Computed values

## amorphous HfO2, reaction Hf-O + NH3 → Hf-NH2 + H-O of one molecule with one Hf-O bond, lowest found in a search over such bonds
PBE0-D3(BJ) on r2SCAN+rVV10 geometries results
remark: barely checked against measurements; a learned potential made the glass; probably about 0.2 eV too low, to judge by coupled cluster on molecules; the search is unsure in glasses with a metal; the attacked bond doesn't fully break
reaction barrier measured from the free molecule and the empty glass: 0.00 eV

## HZO [#7], Mn_Hf, total spin moment of 2 μB in the +1 charge state and 3 μB in the 0 charge state
HISS results
remark: the spin is unsure; may be a broken-symmetry spin state; such values missed their lab check
luminescence band width at 0 K for capture of an electron by the defect with charge +1: 0.52 eV

## Ruddlesden-Popper Ba4Hf3O10, stress-free, space group I4/mmm, the ideal Ruddlesden-Popper cell's axes a ≤ b, single domain at 0 K and fixed strain
r2SCAN+rVV10 with PBEsol's Born charges and ε∞ results
εs along a: 32.5
static relative permittivity along the b axis: 32.5
static dielectric tensor component εcc: 23.2

## low-density amorphous structure of InGaZnO4 at 4.75 grams per cubic centimetre, O atom (bonded to 3 In and 1 Zn; 3.35 Å from the defect) at interstitial H (charge -1; as a hydroxyl; nearest metals In at 2.7 Å, In at 2.8 Å, In at 2.8 Å, Ga at 2.8 Å and Ga at 2.9 Å)
DFT (r2SCAN) results
remark: such values missed their lab check; a learned potential made the glass; it may ionize in a larger cell; metals trap two of the electrons, and in HSE06 such forms are almost never as stable as charge +1; includes a lasting rearrangement of the glass; the sign means little, as η is near 1
¹⁷O C_Q: 1.64 MHz
asymmetry parameter η of the electric field gradient tensor: 0.97

## gas-phase dissociation AlMe3(AsH3) → AlMe2(AsH3) + CH3
r2SCAN-D4//ωB97X-D3(BJ) results
remark: not checked against measurements
bond strength (BDE, 0 K): 3.22 eV

## dimolybdenum nitride [#141], Ru_N, rich limits from the elemental reference phases or the onset of spontaneous vacancy formation, neglecting secondary compound phases
PBEsol on r2SCAN geometries results
remark: not checked against measurements; the host's order may not be its lowest; the perfect host can distort, which makes this less sure
Ru impurity formation energy in the Mo-rich limit, referenced to bulk Ru: 6.05 eV
Ru impurity formation energy in the N-rich limit, referenced to bulk Ru: 6.64 eV

## SiGe [#216], lattice Si atom given an initial recoil energy, struck atom coordinated to 4 Ge, 144 atoms per cell, 0 K, momentum transfer along [-1 1 0.2], 43° off the direction to a bonded atom, Si lying 3.9 Å downrange at a lateral offset of 0.5 Å
r2SCAN molecular dynamics results
remark: not checked against measurements
total formation energy of the relaxed defects left by a recoil of 11.9 eV: 7.02 eV

## SiO2 on Si0.5Ge0.5(001) strained to Si, O atom (bonded to 1 H at 1.05 Å and 2 Si at 1.72 to 1.73 Å; bonded to the added H; 4.2 Å into the amorphous SiO2 from the interface) at interstitial H (charge +1; 4.8 Å into the amorphous SiO2 from the interface) in a stack
r2SCAN ΔSCF on HSE06 geometries results
remark: atoms' shifts narrowly missed their lab check; one small model of the interface; the alloy is an ordered stand-in
O 1s core-level shift relative to the same atom in the defect-free structure: 3.10 eV

## adsorbed CH3NH on Al/Rh-terminated RhAl(110)
rev-vdW-DF2 results
shortest N–Al bond length between adsorbate and surface: 1.93 Å
shortest N–Rh bond length between adsorbate and surface: 2.23 Å
d(C–H) in the adsorbate: 1.10 Å
d(C–N) in the adsorbate: 1.48 Å
d(N–H) in the adsorbate: 1.02 Å

## gas-phase oxidative addition Rh(C2H4)(acac) + CH3CH2I → Rh(C2H4)(C2H5)(acac)I, acac: acetylacetonate
r2SCAN-D4//ωB97X-D3(BJ) results
remark: the same calculation in ωB97M-V missed its lab check on activation energies; backside and radical paths weren't searched
activation enthalpy at 298 K relative to the separated reactants on the singlet surface: -54.5 kJ mol⁻¹

## supported Sb_5 cluster on a single layer of MoS2, prior to any reaction with the substrate
DFT (PBEsol) results
remark: the same calculation in r2SCAN+rVV10 missed its lab check
energy of the heaped or upright form less the flat-lying form: -1.01 eV

## β-phase ZrF4(100), reaction ZrH* + F* + H2(g) → ZrH2* + HF(g) at a top Zr atom (originally bonded to 6 F), simulation cell with a 1.54 nm² cross-section parallel to the surface
ωB97M-V//r2SCAN+rVV10 results
remark: not checked against measurements
energy change on ligand uptake: 2.06 eV

## MeOH adsorbed on Si(100)-(2×1), with one H on each dimer atom, molecular adsorption, coverage 0.85 nm⁻²
r2SCAN+rVV10 results
remark: not checked against measurements
adsorbate binding energy Eb (more negative = stronger binding): -0.29 eV

## SiO2 on (001) silicon (model 2), Si atom (bonded to 1 O at 1.69 Å and 3 Si at 2.36 to 2.42 Å; 2.8 Å from the defect's centre; 2.6 Å into the Si from the interface) at a regular Si-Si bond with added Cl (charge -1; 1.1 Å into the Si from the interface) in a stack
r2SCAN ΔSCF on HSE06 geometries results
remark: atoms' shifts narrowly missed their lab check; one small model of the interface; the passivant doesn't stay bonded at the defect; the frozen core made Si's shifts 12% too large in test molecules
ΔEB(Si 2p) referenced to the mean EB inside the Si without the defect: 0.65 eV

## orthorhombic Pca2₁ ZrO2, coherent (nucleation-free) switching through Pbcm, oxygen shifting across the cation planes, (001) film, +1% biaxial strain
DFT (PBEsol) results
remark: not checked against measurements
polarization switching barrier: 138.4 meV per formula unit
spontaneous polarisation along c, taken as half the switched charge: 67.5 μC cm⁻²

## Sc5Pd4Si6 [#71], r2SCAN-optimized geometry with lattice parameters a < b < c
LAK results
Fermi velocity averaged over the Fermi surface: 3.77 ×10⁵ m/s

## anatase-type TiO2 with Ti-site co-doping by 1 Zn and 1 W per 8 formula units, most stable configuration found, fully relaxed cell
HSE06 on r2SCAN+rVV10 geometries results
remark: the same calculation in r2SCAN+rVV10 missed its lab check; these methods wrongly put other TiO2 phases below rutile
E_rel (rutile reference): -92.5 meV per formula unit

## boron nitride [#216], Cr_B
DFT (r2SCAN) results
remark: this charge state isn't settled
Cr–N nearest-neighbour bond length for charge 0: 1.81 Å
off-centre displacement of the Cr atom at charge 0: 0.08 Å
Cr–N nearest-neighbour bond length for charge -1: 1.83 Å
off-centre displacement of the Cr atom at charge -1: 0.00 Å

## zinc blende ZnO, stress-free
DFT-LDA results
remark: not checked against measurements
total energy relative to the wurtzite structure: 13.2 meV per formula unit

## gaseous Zn(SiH3)2, name: bis(silyl)zinc
binary-encounter-Bethe (BEB) theory on Hartree-Fock orbitals with an ωB97M-V threshold results
remark: not checked against measurements
total cross section for ionization by electron impact at 10 eV: 0.298 Å²
total cross section for ionization by electron impact at 12 eV: 0.865 Å²
total cross section for ionization by electron impact at 15 eV: 2.77 Å²
total cross section for ionization by electron impact at 20 eV: 5.80 Å²
total cross section for ionization by electron impact at 30 eV: 9.65 Å²
total cross section for ionization by electron impact at 50 eV: 12.0 Å²

## a-Al2O3 with an OH site density of 7.2 sites/nm², reaction AlMe3 → AlMe2* + Me* (AlMe3 = trimethylaluminium) at a full inhibitor layer of acetic acid (bound by AcOH + OH* → C2H3O2* + H2O; 5.4 per nm²), less one molecule per cell,, cell footprint 1.11 nm²
HSE06-D3(BJ)//r2SCAN+rVV10 results
remark: not checked against measurements; one patch of a glass that a learned potential made; other bonds change too; the reference layer relaxed to a lower form; the slab has a lower form
reaction energy to the adsorbed products, relative to the separated reactants: 0.19 eV

## polar orthorhombic ZrO2 with Ce substituting for 12.5% of the cations, (111) film, 0% epitaxial strain, one Zr28Ce4O64 SQS supercell
DFT (r2SCAN) results
remark: not checked against measurements
theoretical band gap Eg (counting any defect levels): 2.26 eV

## free pair of neutral oxygen and silver atoms, lowest state found, impact parameter b = 0, vs. Ecm
scalar-relativistic Hartree-Fock results
remark: not checked against measurements
apsis of the collision at 1000 eV: 0.4556 Å
apsis of the collision at 3000 eV: 0.2953 Å

## amorphous Si3N4 with 4.3×10¹⁴ cm⁻² NH2 and 4.3×10¹⁴ cm⁻² NH, BCl3 adsorbed, cell footprint 1.16 nm²
transition-state theory on HSE06-D3(BJ)//r2SCAN+rVV10 results
remark: not checked against measurements; includes a surface proton's move; one patch of a glass that a learned potential made; the slab has a lower form
Arrhenius activation energy for molecular desorption (250 °C): 1.87 eV
log10 of the molecular desorption rate constant in s⁻¹ at 150 °C: -4.8
log10 of the molecular desorption rate constant in s⁻¹ at 250 °C: -0.6
log10 of the molecular desorption rate constant in s⁻¹ at 350 °C: 2.3
log10 of the molecular desorption rate constant in s⁻¹ at 450 °C: 4.4